Task: estimate the GGA-PBEsol result for the (101) surface of La2Rh2Pd (P4/mbm) (3.4 Å film).
Answer: WF 2.74 eV

Q: What does vdW-DF3-opt2 give for the (110) surface plane of cubic CaMgAgGa (F-43m) (7.3 Å thick)?
A: The WF is 3.75 eV.

Task: estimate the GGA-PBEsol result for the (11-20) surface of HfTi2MoN4 (P-3m1) (5.9 Å film) (remark: doubtful: the cells may differ in a second way, such as a distortion that only some of them made, so their differences needn't come from the stated change).
Answer: WF 3.43 eV

Task: estimate the HSE03 result for the (001) surface of Rh2Pt3 (I4/mmm) (9.7 Å film).
Answer: WF 5.74 eV

Task: estimate the HSE result for a free-standing 2D crystal of monoclinic PdNb2S2Se4 (C2/m) (number of layers: 2) (remark: doubtful).
Answer: WF 5.43 eV

Q: What does rMS-RPBEl give for the (010) surface plane of monoclinic SrPt2SnAs (P21/m) (8.9 Å thick)?
A: The WF is 3.80 eV.

Q: What does GGA-PBEsol give for the (100) surface plane of tetragonal WPtNi2 (I-4m2) (7.3 Å thick)?
A: The WF is 5.21 eV.

Task: estimate the r²SCAN result for the (110) surface of MgTaPt2 (P4/mmm) (8.1 Å film).
Answer: WF 4.55 eV

Task: estimate the WC result for the (100) surface plane of tetragonal BaPt2Al2 (I4/mmm) (8.5 Å thick).
Answer: WF 3.01 eV

Task: estimate the GGA-PBEsol result for the (11-20) surface plane of rhombohedral HCoO2 (R-3m) (11.4 Å thick) (remark: doubtful).
Answer: WF 4.88 eV

Q: What does HSEsol give for the (11-20) surface plane of trigonal ZnNbF6 (P312) (10.0 Å thick)?
A: The WF is 5.35 eV.

Task: estimate the HSE result for a (101)-oriented film of Ta2Al (approximately 10 Å thick, with B on the outermost Al sites).
Answer: WF 3.57 eV

Q: What does HSEsol give for the (10-10) surface of AuAg2In (P-3m1) (13.1 Å film)?
A: The WF is 4.31 eV.

Task: estimate the HSE result for the (001) surface plane of tetragonal V4Al5 (I4/mmm) (3.5 Å thick).
Answer: WF 4.22 eV

Q: What does GGA-PBEsol give for the (10-10) surface plane of trigonal SrAu2AgZn2 (P-3m1) (3.9 Å thick)?
A: The WF is 4.40 eV.

Q: What does vdW-DF-C09 give for the (100) surface plane of tetragonal FeRh2Pt (I-4m2) (7.6 Å thick)?
A: The WF is 4.92 eV.

Q: What does r²SCAN give for the (001) surface plane of tetragonal PtCu (I41/amd) (15.2 Å thick)?
A: The WF is 5.40 eV.

Q: What does HSE give for the (001) surface plane of tetragonal ZrNi4P2 (P42/mnm) (7.1 Å thick)?
A: The WF is 4.57 eV.

Q: What does GGA-PBEsol give for the (010) surface of YScMn2CSi2 (Cm) (5.5 Å film)?
A: The WF is 3.94 eV.

Task: estimate the r²SCAN result for a (11-20)-oriented film of AgCu2 (roughly 8 Å in thickness, corresponding to a {211} face of the cubic parent).
Answer: WF 4.38 eV

Task: estimate the r²SCAN result for the (110) surface of Ir2CoZn (P4mm) (5.7 Å film) (remark: doubtful).
Answer: WF 4.99 eV

Q: What does LDA give for the (11-20) surface plane of rhombohedral La2NiCuO6 (R-3) (10.9 Å thick)?
A: The WF is 6.08 eV.

Q: What does GGA-PBEsol give for the (001) surface of MgZr2N3 (Pnma) (14.3 Å film)?
A: The WF is 2.69 eV.

Q: What does MS-PBEl give for a free-standing 2D crystal of monoclinic TaTi2Sn2Se10 (C2/m) (number of layers: 2)?
A: The WF is 5.30 eV.

Q: What does LDA give for the (10-10) surface plane of rhombohedral BaPt3 (R-3m) (3.9 Å thick)?
A: The WF is 2.97 eV.

Task: estimate the HSE result for the (100) surface of YbAu2Si2 (I4/mmm) (4.3 Å film) (remark: doubtful).
Answer: WF 4.22 eV

Q: What does HISS give for the (110) surface plane of tetragonal La3Cu2Zn (P4/mmm) (7.7 Å thick)?
A: The WF is 2.95 eV.

Q: What does HSE03 give for the (101) surface plane of tetragonal Ta5Rh4Pd (P4/mmm) (5.6 Å thick)?
A: The WF is 4.21 eV.

Q: What does SOGGA give for a sheet of HfTiSSe3 (C2/m) (2 layers)?
A: The WF is 5.40 eV.

Q: What does LDA give for a free-standing 2D crystal of monoclinic NbMo4SSe9 (Cm) (1 ML) (remark: doubtful)?
A: The WF is 5.71 eV.

Q: What does r²SCAN give for the (110) surface plane of tetragonal Co2PdAl3 (P4/mmm) (5.9 Å thick)?
A: The WF is 4.88 eV.

Task: estimate the r2SCAN+rVV10 result for a sheet of HfSbS4 (C2/m) (1 layer) (remark: doubtful).
Answer: WF 5.93 eV